Relaxed structures from a DFT study of As on Si's site next to S on Si's site in Si (Fd-3m)

They can include metastable forms and reference structures, such as a clean host or a free molecule. Learned potentials proposed many of the starting structures, and made any amorphous part.

A periodic cell (AsSSi254, charge +1), relaxed in HSE06:
256
Lattice="-10.8781 10.8781 10.8781 10.8781 -10.8781 10.8781 10.8781 10.8781 -10.8781" pbc="T T T"
Si 10.879 10.874 -10.875
Si 9.517 9.515 -9.517
Si 8.16 10.875 -8.155
Si 6.806 9.517 -6.79
Si 12.235 9.517 -6.801
Si 5.438 5.441 -5.435
Si 10.874 5.439 -5.439
Si 8.17 8.157 -5.427
Si 13.594 8.156 -5.445
Si 5.444 10.878 -5.434
Si 4.08 4.104 -4.054
Si 9.517 4.08 -4.079
Si 6.802 6.8 -4.076
Si 12.24 6.798 -4.08
Si 4.082 9.52 -4.078
Si 9.536 9.519 -4.061
Si 6.805 12.237 -4.073
Si 13.593 5.397 -2.762
Si 5.438 2.723 -2.718
Si 10.874 2.719 -2.719
Si 8.163 5.442 -2.716
Si 2.72 5.455 -2.703
Si 5.441 8.16 -2.718
Si 10.904 8.157 -2.692
Si 2.723 10.881 -2.721
Si 8.168 10.879 -2.709
Si 5.44 13.61 -2.731
Si 4.082 1.362 -1.357
Si 20.394 1.353 -1.353
Si 1.366 4.081 -1.353
Si 6.802 4.082 -1.358
Si 12.24 4.078 -1.361
Si 17.688 4.058 -1.371
Si 14.991 6.726 -1.432
Si 9.522 6.806 -1.353
Si 1.365 9.522 -1.359
Si 6.8 9.521 -1.358
Si 4.08 12.246 -1.367
Si 1.358 20.393 -1.357
Si 4.083 6.809 -1.349
Si 13.637 8.066 -0.093
Si 5.443 0.004 0.001
Si 16.311 -0.002 0.006
Si 2.724 2.719 0.004
Si 8.17 2.731 -0.001
Si 13.594 2.714 -0.002
Si 19.04 2.708 0.005
Si 0.011 5.435 0.005
Si 5.441 5.441 0.002
Si 16.329 5.407 -0.012
Si 10.904 5.467 -0.001
Si 2.721 8.164 0.006
Si 8.158 8.162 0.004
Si 0.006 10.881 -0.002
Si 5.438 10.882 -0.004
Si 2.719 13.602 -0.005
Si 2.715 19.033 0.001
Si 4.078 -1.359 1.357
Si 9.517 -1.358 1.357
Si 14.956 -1.363 1.361
Si 1.368 1.351 1.359
Si 6.806 1.368 1.359
Si 12.234 1.357 1.359
Si 17.676 1.354 1.364
Si -1.333 4.052 1.354
Si 4.082 4.08 1.362
Si 9.536 4.097 1.36
Si 14.962 4.066 1.355
Si 1.365 6.799 1.364
Si 6.8 6.8 1.362
Si 12.267 6.83 1.393
Si -1.347 9.513 1.355
Si 4.082 9.519 1.361
Si 9.512 9.524 1.366
Si 1.362 12.241 1.359
Si 6.796 12.24 1.357
Si 4.077 14.958 1.357
Si 1.351 17.67 1.359
Si 5.433 -2.714 2.718
Si 10.879 -2.716 2.715
Si 16.321 -2.719 2.724
Si 2.723 -0.004 2.72
Si 8.16 0.003 2.716
Si 13.601 0 2.716
Si 0.015 2.704 2.724
Si 5.444 2.724 2.72
Si 10.878 2.721 2.718
Si 16.319 2.714 2.723
Si -2.678 5.397 2.724
Si 2.723 5.437 2.723
Si 8.168 5.45 2.721
Si 13.601 5.422 2.716
Si 0.006 8.156 2.723
Si 5.438 8.155 2.724
Si 10.89 8.199 2.735
Si -2.703 10.874 2.716
Si 2.719 10.874 2.716
Si 8.151 10.883 2.725
Si -0.002 13.597 2.718
Si 5.435 13.597 2.715
Si 2.716 16.315 2.716
Si -0.005 19.031 2.72
Si 9.516 -4.073 4.073
Si 14.96 -4.077 4.081
Si 6.798 -1.356 4.074
Si 12.246 -1.36 4.071
Si -1.361 1.359 4.081
Si 4.08 1.363 4.077
Si 9.517 1.362 4.079
Si 14.958 1.357 4.083
Si -4.079 4.078 4.077
Si 1.36 4.08 4.081
Si 6.805 4.085 4.079
Si 12.234 4.076 4.083
Si -1.359 6.798 4.077
Si 4.08 6.791 4.088
Si 9.529 6.811 4.081
Si 1.362 9.517 4.083
Si 6.796 9.515 4.081
Si -1.357 12.241 4.083
Si 4.08 12.229 4.071
Si 9.492 12.252 4.094
Si 1.358 14.958 4.079
Si 6.792 14.96 4.073
Si -1.366 17.671 4.079
Si 4.075 17.677 4.074
Si 10.868 -5.421 5.449
Si 8.162 -2.715 5.428
Si 13.602 -2.716 5.438
Si 0 -0.002 5.441
Si 5.441 0.003 5.433
Si 10.894 0.005 5.424
Si -2.72 2.719 5.443
Si 2.721 2.719 5.441
Si 8.158 2.723 5.439
Si 13.599 2.721 5.439
Si 0 5.439 5.443
Si 10.878 5.443 5.439
Si -2.748 8.157 5.413
Si 2.719 8.153 5.444
Si 8.157 8.159 5.443
Si -0.002 10.876 5.439
Si 5.435 10.874 5.438
Si -2.724 13.597 5.439
Si 2.715 13.582 5.424
Si 8.14 13.607 5.449
Si 5.434 16.314 5.428
Si 5.44 5.428 5.451
Si 10.828 10.91 5.489
Si 9.517 -6.798 6.8
Si 6.81 -4.091 6.778
Si 12.245 -4.073 6.801
Si 4.084 -1.365 6.786
Si 9.545 -1.365 6.772
Si 1.356 1.363 6.796
Si 6.799 1.357 6.798
Si 12.239 1.362 6.8
Si -1.361 4.08 6.801
Si 4.079 4.061 6.817
Si 9.517 4.081 6.8
Si 14.957 4.097 6.781
Si -4.087 6.806 6.795
Si 1.36 6.793 6.805
Si 6.797 6.795 6.802
Si 12.236 6.811 6.788
Si -6.805 9.524 6.805
Si -1.378 9.519 6.781
Si 4.077 9.515 6.8
Si 9.493 9.517 6.824
Si -4.092 12.239 6.788
Si 1.358 12.237 6.8
Si 6.792 12.231 6.801
Si 4.085 14.93 6.772
Si 5.451 -2.732 8.127
Si 2.723 -0.004 8.142
Si 8.201 0.004 8.117
Si 13.597 5.45 8.149
Si -0.012 8.157 8.148
Si -2.731 10.879 8.149
Si 10.868 -8.149 8.177
Si 8.16 -5.441 8.157
Si 10.889 -2.715 8.155
Si 0 2.719 8.163
Si 5.44 2.693 8.187
Si 10.878 2.723 8.159
Si -2.723 5.442 8.154
Si 2.719 5.429 8.17
Si 8.155 5.434 8.162
Si -5.443 8.162 8.16
Si 5.437 8.156 8.16
Si 10.874 8.159 8.16
Si -8.164 10.884 8.166
Si 2.716 10.875 8.157
Si 8.142 10.877 8.175
Si 5.434 13.586 8.155
Si 6.871 -1.394 9.446
Si 9.539 -4.091 9.507
Si 1.389 -1.327 9.55
Si 4.046 1.33 9.55
Si -1.349 1.361 9.531
Si 9.519 1.357 9.518
Si -4.081 4.082 9.515
Si 1.358 4.068 9.531
Si 6.792 4.075 9.526
Si 12.238 4.085 9.512
Si -6.802 6.8 9.517
Si -1.363 6.8 9.515
Si 4.077 6.797 9.52
Si 9.515 6.795 9.52
Si -4.081 9.521 9.517
Si 1.351 9.517 9.511
Si 6.788 9.514 9.529
Si -1.366 12.237 9.512
Si 4.075 12.232 9.519
Si 5.532 -0.039 10.785
Si 8.19 -2.732 10.866
Si 0.011 0.016 10.919
Si -2.721 2.723 10.879
Si 2.704 2.708 10.919
Si 8.131 2.693 10.877
Si -5.441 5.441 10.876
Si -0.004 5.441 10.879
Si 5.435 5.44 10.882
Si 10.866 5.428 10.877
Si -2.721 8.16 10.876
Si 2.715 8.159 10.875
Si 8.157 8.156 10.88
Si -0.005 10.878 10.873
S 4.507 -1.788 11.81
Si 6.871 -4.152 12.204
Si -1.385 4.104 12.237
Si 4.073 4.085 12.244
Si 9.5 4.061 12.239
Si -4.09 6.809 12.234
Si 1.358 6.801 12.235
Si 6.797 6.797 12.241
Si 6.767 1.33 12.271
Si 1.306 1.413 12.309
Si 5.532 -2.813 13.559
As 2.703 0.016 13.614
Si 5.398 2.708 13.614
Si -0.05 2.769 13.63
Si 2.714 5.446 13.603
Si 8.148 5.429 13.599
Si -2.736 5.455 13.597
Si 4.046 -4.048 14.928
Si 6.767 -1.327 14.928
Si 1.306 -1.289 15.011
Si 4.008 1.413 15.011
Si 1.345 4.105 14.972
Si 6.786 4.068 14.959
Si 5.44 -5.411 16.291
Si 2.704 -2.679 16.306
Si 5.398 0.016 16.306
Si 2.688 2.769 16.367
Si 1.345 1.374 17.703

A periodic cell (AsSSi254, charge +1), relaxed in DD-r2SCAN (8.5% exact exchange):
256
Lattice="-10.8755 10.8755 10.8755 10.8755 -10.8755 10.8755 10.8755 10.8755 -10.8755" pbc="T T T"
Si 10.875 10.871 -10.871
Si 9.514 9.513 -9.514
Si 8.157 10.872 -8.152
Si 6.803 9.515 -6.788
Si 12.231 9.515 -6.799
Si 9.515 12.234 -6.794
Si 5.436 5.44 -5.433
Si 10.871 5.438 -5.437
Si 8.167 8.156 -5.425
Si 13.59 8.155 -5.443
Si 5.442 10.876 -5.433
Si 4.078 4.103 -4.053
Si 9.513 4.079 -4.077
Si 6.8 6.799 -4.074
Si 12.237 6.796 -4.079
Si 4.081 9.518 -4.076
Si 9.533 9.517 -4.06
Si 6.802 12.235 -4.072
Si 13.589 5.396 -2.76
Si 5.436 2.723 -2.716
Si 10.871 2.719 -2.718
Si 8.16 5.441 -2.715
Si 2.719 5.455 -2.702
Si 5.439 8.159 -2.716
Si 10.901 8.156 -2.691
Si 2.721 10.879 -2.72
Si 8.165 10.877 -2.707
Si 5.438 13.607 -2.729
Si 4.08 1.362 -1.356
Si 20.389 1.353 -1.352
Si 1.365 4.081 -1.352
Si 6.8 4.082 -1.357
Si 12.237 4.077 -1.36
Si 17.683 4.057 -1.37
Si 14.986 6.725 -1.432
Si 9.519 6.804 -1.352
Si 1.364 9.52 -1.358
Si 6.798 9.519 -1.357
Si 4.079 12.244 -1.366
Si 1.356 20.389 -1.356
Si 4.081 6.808 -1.348
Si 13.633 8.064 -0.092
Si 5.44 0.004 0.002
Si 16.307 -0.002 0.006
Si 2.722 2.718 0.004
Si 8.167 2.731 0
Si 13.59 2.713 -0.001
Si 19.035 2.708 0.005
Si 0.011 5.434 0.005
Si 5.439 5.44 0.003
Si 16.325 5.406 -0.012
Si 10.9 5.465 -0.001
Si 2.72 8.162 0.006
Si 8.155 8.161 0.005
Si 0.005 10.879 -0.001
Si 5.436 10.88 -0.003
Si 2.718 13.599 -0.005
Si 2.714 19.029 0.002
Si 4.076 -1.358 1.358
Si 9.514 -1.358 1.357
Si 14.952 -1.362 1.361
Si 1.367 1.351 1.36
Si 6.803 1.368 1.359
Si 12.231 1.357 1.359
Si 17.671 1.354 1.364
Si -1.334 4.052 1.355
Si 4.081 4.08 1.362
Si 9.533 4.096 1.361
Si 14.958 4.066 1.355
Si 1.364 6.798 1.364
Si 6.798 6.799 1.363
Si 12.264 6.829 1.392
Si -1.347 9.511 1.355
Si 4.08 9.517 1.361
Si 9.509 9.522 1.366
Si 1.361 12.238 1.359
Si 6.794 12.237 1.357
Si 4.076 14.955 1.357
Si 1.35 17.666 1.359
Si 5.431 -2.713 2.718
Si 10.875 -2.715 2.715
Si 16.316 -2.718 2.724
Si 2.722 -0.003 2.72
Si 8.157 0.004 2.716
Si 13.597 0.001 2.716
Si 0.015 2.703 2.724
Si 5.442 2.723 2.72
Si 10.875 2.721 2.718
Si 16.314 2.713 2.723
Si -2.678 5.396 2.724
Si 2.721 5.436 2.723
Si 8.165 5.449 2.72
Si 13.597 5.422 2.716
Si 0.005 8.155 2.723
Si 5.436 8.153 2.724
Si 10.886 8.197 2.735
Si -2.704 10.872 2.716
Si 2.718 10.872 2.716
Si 8.148 10.881 2.725
Si -0.003 13.594 2.718
Si 5.433 13.594 2.715
Si 2.714 16.312 2.716
Si -0.005 19.027 2.72
Si 9.513 -4.072 4.072
Si 14.956 -4.076 4.081
Si 6.796 -1.355 4.073
Si 12.242 -1.36 4.071
Si 4.079 1.363 4.076
Si 9.515 1.362 4.078
Si 14.954 1.357 4.082
Si -4.078 4.077 4.076
Si 1.36 4.079 4.081
Si 6.802 4.084 4.079
Si 12.231 4.076 4.082
Si -1.359 6.796 4.076
Si 4.079 6.79 4.088
Si 9.526 6.81 4.081
Si 1.361 9.515 4.082
Si 6.794 9.513 4.081
Si -1.358 12.239 4.082
Si 4.078 12.227 4.071
Si 9.49 12.249 4.093
Si 1.356 14.955 4.078
Si 6.79 14.956 4.072
Si -1.366 17.667 4.079
Si 4.074 17.673 4.073
Si 10.865 -5.419 5.448
Si 8.159 -2.714 5.427
Si 13.598 -2.715 5.438
Si 0 -0.002 5.44
Si 5.439 0.003 5.433
Si 10.89 0.005 5.423
Si -2.72 2.719 5.442
Si 2.72 2.718 5.44
Si 8.155 2.723 5.438
Si 13.595 2.721 5.438
Si -0.001 5.438 5.442
Si 10.875 5.442 5.438
Si -2.747 8.155 5.413
Si 2.718 8.151 5.443
Si 8.154 8.158 5.442
Si -0.003 10.874 5.438
Si 5.433 10.871 5.438
Si -2.724 13.594 5.438
Si 2.713 13.579 5.423
Si 8.137 13.604 5.448
Si 5.432 16.31 5.427
Si 5.438 5.427 5.45
Si 10.825 10.906 5.488
Si 9.514 -6.796 6.799
Si 6.808 -4.089 6.776
Si 12.241 -4.072 6.8
Si 4.082 -1.364 6.785
Si 9.542 -1.365 6.771
Si 1.355 1.363 6.796
Si 6.797 1.357 6.797
Si 12.235 1.362 6.798
Si -1.361 4.079 6.8
Si 4.077 4.061 6.816
Si 9.515 4.08 6.798
Si 14.952 4.096 6.78
Si -4.086 6.804 6.794
Si 1.359 6.791 6.804
Si 6.795 6.794 6.801
Si 12.232 6.81 6.787
Si -6.804 9.522 6.804
Si -1.378 9.517 6.78
Si 4.076 9.513 6.799
Si 9.49 9.516 6.823
Si -4.092 12.237 6.787
Si 1.356 12.234 6.798
Si 6.79 12.228 6.8
Si 4.083 14.927 6.771
Si 5.449 -2.731 8.125
Si 2.722 -0.004 8.142
Si 8.198 0.005 8.115
Si 13.593 5.449 8.148
Si -0.013 8.156 8.146
Si -2.731 10.877 8.148
Si 10.865 -8.147 8.176
Si 8.157 -5.439 8.156
Si 10.886 -2.714 8.154
Si -0.001 2.719 8.162
Si 5.438 2.693 8.185
Si 10.875 2.723 8.158
Si -2.723 5.441 8.153
Si 2.717 5.428 8.168
Si 8.153 5.433 8.16
Si -5.443 8.161 8.158
Si 5.435 8.154 8.159
Si 10.871 8.158 8.159
Si -8.163 10.881 8.165
Si 2.714 10.872 8.156
Si 8.139 10.875 8.174
Si 5.432 13.583 8.154
Si 6.869 -1.392 9.444
Si 9.537 -4.089 9.506
Si 1.389 -1.327 9.549
Si 4.046 1.329 9.549
Si -1.35 1.361 9.529
Si 9.517 1.357 9.516
Si -4.081 4.082 9.513
Si 1.357 4.068 9.529
Si 6.789 4.075 9.524
Si 12.234 4.084 9.511
Si -6.801 6.799 9.515
Si -1.364 6.799 9.513
Si 4.075 6.796 9.518
Si 9.512 6.794 9.518
Si -4.081 9.519 9.515
Si 1.35 9.515 9.51
Si 6.786 9.513 9.527
Si -1.366 12.235 9.511
Si 4.074 12.229 9.517
Si 5.53 -0.039 10.783
Si 8.188 -2.731 10.864
Si 0.011 0.015 10.916
Si -2.722 2.723 10.877
Si 2.703 2.707 10.916
Si 8.128 2.693 10.875
Si -5.441 5.44 10.874
Si -0.005 5.44 10.877
Si 5.433 5.439 10.88
Si 10.863 5.427 10.875
Si -2.722 8.159 10.874
Si 2.714 8.158 10.873
Si 8.154 8.154 10.878
Si -0.005 10.876 10.871
S 4.499 -1.78 11.815
Si 6.869 -4.151 12.202
Si -1.385 4.104 12.235
Si 4.071 4.084 12.242
Si 9.498 4.061 12.236
Si -4.09 6.808 12.232
Si 1.357 6.8 12.233
Si 6.795 6.796 12.238
Si 6.765 1.329 12.267
Si 1.304 1.414 12.305
Si 5.53 -2.812 13.556
As 2.695 0.023 13.617
Si 5.397 2.707 13.61
Si -0.05 2.769 13.626
Si 2.712 5.445 13.601
Si 8.145 5.428 13.596
Si -2.737 5.455 13.594
Si 4.046 -4.046 14.924
Si 6.765 -1.328 14.924
Si 1.304 -1.29 15.009
Si 4.008 1.414 15.008
Si 1.344 4.104 14.969
Si 6.784 4.068 14.956
Si 5.438 -5.41 16.288
Si 2.703 -2.679 16.302
Si 5.397 0.015 16.302
Si 2.687 2.768 16.363
Si 1.344 1.374 17.699

A periodic cell (AsSSi254, charge +1), relaxed in r2SCAN:
256
Lattice="-10.8885 10.8885 10.8885 10.8885 -10.8885 10.8885 10.8885 10.8885 -10.8885" pbc="T T T"
Si 10.888 10.884 -10.884
Si 9.525 9.525 -9.525
Si 8.167 10.885 -8.162
Si 6.811 9.526 -6.796
Si 12.246 9.526 -6.807
Si 9.526 12.249 -6.802
Si 5.442 5.446 -5.44
Si 10.884 5.445 -5.444
Si 8.177 8.165 -5.432
Si 13.606 8.164 -5.449
Si 5.449 10.889 -5.439
Si 4.083 4.108 -4.058
Si 9.525 4.084 -4.082
Si 6.808 6.807 -4.079
Si 12.251 6.804 -4.084
Si 4.085 9.529 -4.081
Si 9.544 9.528 -4.065
Si 6.81 12.25 -4.077
Si 13.605 5.402 -2.764
Si 5.442 2.726 -2.72
Si 10.884 2.722 -2.721
Si 8.17 5.447 -2.719
Si 2.722 5.461 -2.705
Si 5.446 8.169 -2.72
Si 10.913 8.165 -2.694
Si 2.725 10.892 -2.723
Si 8.175 10.89 -2.711
Si 5.444 13.623 -2.732
Si 4.085 1.363 -1.358
Si 20.413 1.354 -1.354
Si 1.367 4.085 -1.354
Si 6.808 4.087 -1.359
Si 12.251 4.082 -1.361
Si 17.704 4.062 -1.372
Si 15.004 6.733 -1.433
Si 4.086 6.816 -1.35
Si 9.53 6.812 -1.353
Si 1.366 9.531 -1.36
Si 6.806 9.53 -1.359
Si 4.083 12.258 -1.367
Si 1.358 20.413 -1.358
Si 13.647 8.073 -0.093
Si 5.447 0.004 0.002
Si 16.326 -0.002 0.006
Si 2.725 2.722 0.004
Si 8.176 2.734 0
Si 13.606 2.717 -0.001
Si 19.058 2.711 0.005
Si 0.011 5.441 0.005
Si 5.446 5.446 0.003
Si 16.344 5.412 -0.012
Si 10.913 5.472 -0.001
Si 2.723 8.172 0.006
Si 8.165 8.171 0.005
Si 0.005 10.892 -0.001
Si 5.442 10.893 -0.003
Si 2.721 13.615 -0.005
Si 2.717 19.051 0.002
Si 4.081 -1.36 1.359
Si 9.525 -1.359 1.359
Si 14.969 -1.363 1.363
Si 1.368 1.353 1.361
Si 6.811 1.37 1.361
Si 12.246 1.359 1.36
Si 17.693 1.355 1.366
Si -1.335 4.057 1.356
Si 4.085 4.085 1.363
Si 9.544 4.101 1.363
Si 14.976 4.07 1.357
Si 1.366 6.806 1.366
Si 6.806 6.807 1.364
Si 12.278 6.837 1.393
Si -1.349 9.523 1.357
Si 4.085 9.529 1.363
Si 9.521 9.534 1.368
Si 1.363 12.253 1.36
Si 6.802 12.252 1.359
Si 4.081 14.973 1.359
Si 1.352 17.687 1.361
Si 5.438 -2.716 2.721
Si 10.888 -2.718 2.718
Si 16.335 -2.721 2.727
Si 2.725 -0.003 2.723
Si 8.167 0.004 2.719
Si 13.613 0.001 2.719
Si 0.015 2.707 2.728
Si 5.449 2.727 2.723
Si 10.888 2.724 2.721
Si 16.334 2.717 2.726
Si -2.681 5.402 2.728
Si 2.724 5.443 2.726
Si 13.613 5.429 2.719
Si 8.175 5.455 2.724
Si 0.005 8.165 2.726
Si 5.442 8.163 2.727
Si 10.899 8.206 2.738
Si -2.707 10.885 2.719
Si 2.721 10.885 2.719
Si 8.158 10.894 2.728
Si -0.003 13.61 2.721
Si 5.44 13.61 2.718
Si 2.718 16.331 2.719
Si -0.005 19.05 2.723
Si 9.524 -4.077 4.077
Si 14.973 -4.081 4.086
Si 6.804 -1.357 4.078
Si 12.257 -1.361 4.076
Si 4.084 1.364 4.081
Si 9.526 1.363 4.083
Si 14.972 1.359 4.087
Si -4.083 4.082 4.081
Si 1.361 4.084 4.086
Si 6.81 4.089 4.084
Si 12.245 4.081 4.087
Si -1.36 6.804 4.081
Si 4.083 6.798 4.093
Si 9.537 6.818 4.086
Si 1.363 9.526 4.087
Si 6.802 9.525 4.086
Si 4.083 12.241 4.076
Si -1.36 12.253 4.087
Si 9.501 12.264 4.098
Si 1.358 14.972 4.083
Si 6.798 14.974 4.077
Si -1.368 17.688 4.084
Si 4.078 17.694 4.078
Si 8.169 -2.717 5.433
Si 13.614 -2.718 5.444
Si 0 -0.002 5.447
Si 5.445 0.003 5.439
Si 10.903 0.005 5.429
Si -2.723 2.722 5.449
Si 2.723 2.721 5.447
Si 8.165 2.726 5.445
Si 13.611 2.724 5.444
Si -0.001 5.445 5.449
Si 10.888 5.449 5.445
Si -2.75 8.165 5.42
Si 2.721 8.161 5.449
Si 8.164 8.167 5.449
Si -0.003 10.887 5.444
Si 5.44 10.884 5.444
Si -2.727 13.611 5.445
Si 2.717 13.595 5.429
Si 5.439 16.329 5.433
Si 10.878 -5.426 5.455
Si 5.444 5.433 5.457
Si 10.839 10.919 5.494
Si 8.147 13.62 5.455
Si 9.525 -6.804 6.807
Si 6.816 -4.094 6.784
Si 12.255 -4.077 6.808
Si 4.087 -1.366 6.793
Si 9.553 -1.366 6.779
Si 1.357 1.365 6.804
Si 6.805 1.359 6.805
Si 12.25 1.363 6.806
Si -1.363 4.084 6.808
Si 4.081 4.066 6.824
Si 9.526 4.085 6.807
Si 14.97 4.101 6.788
Si -4.091 6.812 6.802
Si 1.36 6.8 6.812
Si 6.803 6.802 6.809
Si 12.247 6.818 6.795
Si -6.812 9.534 6.812
Si -1.379 9.528 6.789
Si 4.081 9.525 6.807
Si 9.502 9.527 6.831
Si 1.358 12.249 6.806
Si 6.798 12.243 6.808
Si -4.097 12.252 6.795
Si 4.088 14.945 6.779
Si 5.456 -2.734 8.135
Si 8.208 0.005 8.125
Si 10.878 -8.157 8.185
Si 8.167 -5.446 8.165
Si 10.899 -2.717 8.163
Si 2.725 -0.004 8.152
Si -0.001 2.722 8.171
Si 5.445 2.697 8.194
Si 10.888 2.726 8.167
Si -2.726 5.447 8.163
Si 2.72 5.435 8.178
Si 8.163 5.44 8.17
Si 13.609 5.455 8.158
Si -5.449 8.171 8.168
Si -0.013 8.165 8.156
Si 5.441 8.164 8.169
Si 10.884 8.167 8.169
Si -8.173 10.894 8.175
Si -2.734 10.89 8.158
Si 2.718 10.885 8.165
Si 8.149 10.887 8.184
Si 5.439 13.599 8.163
Si 9.548 -4.094 9.517
Si 6.877 -1.394 9.455
Si -1.351 1.363 9.541
Si 9.528 1.359 9.527
Si -4.085 4.087 9.524
Si 1.358 4.073 9.541
Si 6.798 4.08 9.535
Si 12.249 4.089 9.522
Si -6.809 6.807 9.527
Si -1.365 6.807 9.525
Si 4.08 6.804 9.53
Si 9.523 6.802 9.529
Si -4.086 9.53 9.527
Si 1.352 9.526 9.521
Si 6.794 9.524 9.538
Si -1.368 12.25 9.522
Si 4.078 12.244 9.528
Si 1.39 -1.329 9.56
Si 4.051 1.332 9.56
Si 5.537 -0.037 10.795
Si 8.197 -2.734 10.877
Si 0.01 0.015 10.929
Si -2.725 2.726 10.89
Si 2.706 2.711 10.929
Si 8.138 2.697 10.887
Si -5.447 5.446 10.887
Si -0.005 5.446 10.89
Si 5.439 5.445 10.893
Si 10.876 5.433 10.888
Si -2.725 8.169 10.887
Si 2.717 8.167 10.886
Si 8.164 8.164 10.891
Si -0.005 10.889 10.884
S 4.504 -1.783 11.829
Si 6.877 -4.156 12.217
Si -1.387 4.108 12.25
Si -4.095 6.816 12.247
Si 1.358 6.808 12.247
Si 6.773 1.332 12.282
Si 1.305 1.416 12.318
Si 4.076 4.089 12.256
Si 9.509 4.066 12.251
Si 6.803 6.804 12.253
Si 5.538 -2.816 13.574
As 2.701 0.02 13.63
Si 5.404 2.711 13.626
Si -0.05 2.772 13.642
Si 8.155 5.435 13.612
Si -2.74 5.461 13.61
Si 2.716 5.452 13.617
Si 4.051 -4.051 14.943
Si 6.773 -1.329 14.943
Si 1.305 -1.293 15.027
Si 4.014 1.416 15.027
Si 1.346 4.109 14.986
Si 6.792 4.073 14.974
Si 5.445 -5.417 16.308
Si 2.706 -2.682 16.322
Si 5.404 0.015 16.322
Si 2.691 2.771 16.382
Si 1.346 1.375 17.72
